Calculated properties

According to r2SCAN meta-GGA, ZrTiCS [P63mc] has a mean Bader effective charge QB of Zr of 1.79 e, a mean Bader effective charge QB of Ti of 1.66 e, a mean Bader effective charge QB of C of -2.11 e and a mean Bader effective charge QB of S of -1.35 e.

At the r2SCAN+rVV10 level, Br₃HI₄K₈ [No. 166] shows a mean Bader effective charge QB of K of 0.83 e, a mean Bader effective charge QB of H of -0.81 e, a mean Bader effective charge QB of I of -0.82 e and a mean Bader effective charge QB of Br of -0.84 e.

At the r2SCAN+rVV10 level, Tl2(SH)Cl [P21/m] shows a mean Bader effective charge QB of Tl of 0.66 e, a mean Bader effective charge QB of H of -0.05 e, a mean Bader effective charge QB of S of -0.54 e and a mean Bader effective charge QB of Cl of -0.72 e.

According to r2SCAN+rVV10, Ga₂NiTe₄ [No. 1] has a mean Bader effective charge QB of Ni of 0.31 e, a mean Bader effective charge QB of Ga of 0.65 e and a mean Bader effective charge QB of Te of -0.40 e.